Within r2SCAN, Ba4CaMg5 in #123 is found to have a Re(ε) at 633 nm of -2.6 and an imaginary permittivity ε″ at 633 nm of 13.
Within r2SCAN, Nb3Ga2C in #213 is found to have a Re(ε) at 633 nm of 1.6 and an imaginary permittivity ε″ at 633 nm of 27.
BaCa4Mg5 in #123 was studied in r2SCAN, where its Re(ε) at 633 nm equals -6.1 and its imaginary permittivity ε″ at 633 nm equals 11.
Sr2Ir5B4 in #69 was studied in r2SCAN, where its Re(ε) at 633 nm equals 7.8 and its imaginary permittivity ε″ at 633 nm equals 19.
Within r2SCAN, Sc5RhIr4 in #123 is found to have a Re(ε) at 633 nm of -9.3 and an imaginary permittivity ε″ at 633 nm of 12.
Within r2SCAN, ScTi3N4 in #65 is found to have a Re(ε) at 633 nm of -5.1 and an imaginary permittivity ε″ at 633 nm of 2.2.
Fe3Si in I4/mmm was studied in r2SCAN, where its Re(ε) at 633 nm equals -10 and its imaginary permittivity ε″ at 633 nm equals 27.
Within r2SCAN, Nb4InC2As in #187 is found to have a Re(ε) at 633 nm of 6.9 and an imaginary permittivity ε″ at 633 nm of 21.
Sc6Ag5Au in #65 was studied in r2SCAN, where its Re(ε) at 633 nm equals -2.3 and its imaginary permittivity ε″ at 633 nm equals 6.0.
Ti2V3Ni in #166 was studied in r2SCAN, where its Re(ε) at 633 nm equals -5.8 and its imaginary permittivity ε″ at 633 nm equals 28.
Within r2SCAN, Ti3Ni3Pd in #176 is found to have a Re(ε) at 633 nm of 8.9 and an imaginary permittivity ε″ at 633 nm of 28.
Cu4Au2Al in #65 was studied in r2SCAN, where its Re(ε) at 633 nm equals -15 and its imaginary permittivity ε″ at 633 nm equals 12.
Within r2SCAN, C14 Laves phase TiCr2 is found to have a Re(ε) at 633 nm of -0.08 and an imaginary permittivity ε″ at 633 nm of 34.
Sc6RuTe2 in #189 was studied in r2SCAN, where its Re(ε) at 633 nm equals -3.4 and its imaginary permittivity ε″ at 633 nm equals 15.
Within r2SCAN+rVV10, La3Y3ScSe8 in R-3m is found to have a Re(ε) at 633 nm of 1.1 and an imaginary permittivity ε″ at 633 nm of 2.4.
Within r2SCAN+rVV10, PdAuTe4 in #12 is found to have a Re(ε) at 633 nm of -24 and an imaginary permittivity ε″ at 633 nm of 19.